When hafnium titanium nickel germanide (Hf₂TiNi₄Ge₄) (Immm) (+0.8% strain applied along the [010] axis) is calculated with DFT-r2SCAN, the a-axis length is 3.869 angstrom, the cell parameter along the b axis is 6.466 angstrom, the lattice parameter c is 12.71 angstrom, the mass density is 9.715 g cm⁻³, the average nearest-neighbour interatomic distance is 2.458 angstrom and the minimum distance from Ge to its nearest neighbors is 2.349 angstrom.
We ran DFT-r2SCAN on Ta5Pt (C2/m) and found that its a-axis length is 10.24 angstrom, its cell parameter along the b axis is 3.375 angstrom, its lattice parameter c is 6.399 angstrom, its mass density is 17.44 g cm⁻³, its average nearest-neighbour interatomic distance is 2.821 angstrom and its β angle of the conventional unit cell is 108.8 deg.
When Cs₃Cl₂Br (P6̄m2) (-0.8% strain applied along the [0001] axis) is calculated with DFT-PBEsol, the a-axis length is 4.800 angstrom, the lattice parameter c is 12.76 angstrom, the mass density is 3.585 g cm⁻³, the average nearest-neighbour interatomic distance is 3.474 angstrom, the minimum distance from Br to its nearest neighbors is 3.558 angstrom and the longest Br bond length in the first coordination shell is 3.558 angstrom.
We ran r²SCAN+D3(BJ) on 1T-NbSe₂ (-2.4% strain applied along the [112̄0] axis) and found that its a-axis length is 3.476 angstrom, its lattice parameter c is 6.275 angstrom, its mass density is 6.443 g cm⁻³, its average nearest-neighbour interatomic distance is 2.590 angstrom, its minimum distance from Nb to its nearest neighbors is 2.590 angstrom and its longest Nb bond length in the first coordination shell is 2.600 angstrom. Experiment gives unstrained NbSe2 (CdI2 type, P-3m1) a = 3.53, c = 6.29 Å (listed with 1050 C). Experiment gives unstrained NbSe2 (P63/mmc) a density of 6480 kg/m³, or 6.48 g/cm³.
We ran DFT-r2SCAN on the Ag-Ni-Au compound Ag₂NiAu (P4/mmm) (pressurized to 4.5 GPa) and found that its a-axis length is 2.805 angstrom, its lattice parameter c is 7.670 angstrom, its mass density is 12.97 g cm⁻³, its average nearest-neighbour interatomic distance is 2.673 angstrom, its minimum distance from Ag to its nearest neighbors is 2.629 angstrom and its longest Ag bond length in the first coordination shell is 2.895 angstrom.
When AuNa₂K₃O₂Te (P4̄m2) is calculated with DFT-HSE06, the a-axis length is 5.135 angstrom, the lattice parameter c is 9.217 angstrom, the mass density is 3.552 g cm⁻³, the average nearest-neighbour interatomic distance is 2.482 angstrom, the minimum distance from O to its nearest neighbors is 1.995 angstrom and the longest O bond length in the first coordination shell is 1.995 angstrom.
We ran r²SCAN+D3(BJ) on Pd₃TeSSe₄ (P3m1) (under biaxial strain of +1% in the (0001) plane) and found that its a-axis length is 3.812 angstrom, its lattice parameter c is 14.39 angstrom, its mass density is 7.291 g cm⁻³, its average nearest-neighbour interatomic distance is 2.535 angstrom, its minimum distance from Pd to its nearest neighbors is 2.486 angstrom and its longest Pd bond length in the first coordination shell is 2.626 angstrom.
When GeSi₅ (C222) is calculated with DFT-HSE06, the a-axis length is 5.468 angstrom, the cell parameter along the b axis is 16.41 angstrom, the lattice parameter c is 5.468 angstrom, the mass density is 2.884 g cm⁻³, the average nearest-neighbour interatomic distance is 2.361 angstrom and the minimum distance from Ge to its nearest neighbors is 2.391 angstrom.
We ran DFT-PBEsol on cobalt titanium telluride (CoTi₂Te₄) (C2/m) and found that its a-axis length is 13.74 angstrom, its cell parameter along the b axis is 3.765 angstrom, its lattice parameter c is 6.444 angstrom, its mass density is 7.432 g cm⁻³, its average nearest-neighbour interatomic distance is 2.617 angstrom and its β angle of the conventional unit cell is 117.0 deg.
When scandium hafnium nitride (Sc₅HfN₆) (C2/m) (-1% strain applied along the [100] axis) is calculated with DFT-r2SCAN, the a-axis length is 5.466 angstrom, the cell parameter along the b axis is 9.576 angstrom, the lattice parameter c is 5.522 angstrom, the mass density is 5.932 g cm⁻³, the average nearest-neighbour interatomic distance is 2.226 angstrom and the minimum distance from Hf to its nearest neighbors is 2.208 angstrom.
We ran DFT-HSE06 on GaIn₂BNP₃ (P1) (under biaxial strain of +2% in the (010) plane) and found that its a-axis length is 5.379 angstrom, its cell parameter along the b axis is 5.230 angstrom, its lattice parameter c is 6.246 angstrom, its mass density is 4.840 g cm⁻³, its average nearest-neighbour interatomic distance is 1.978 angstrom and its minimum distance from In to its nearest neighbors is 2.238 angstrom.
When Zr5SSe9 (P3m1) is calculated with HSE06+D3, the a-axis length is 3.763 angstrom, the lattice parameter c is 31.40 angstrom, the mass density is 5.171 g cm⁻³, the average nearest-neighbour interatomic distance is 2.666 angstrom, the minimum distance from Zr to its nearest neighbors is 2.565 angstrom and the longest Zr bond length in the first coordination shell is 2.695 angstrom.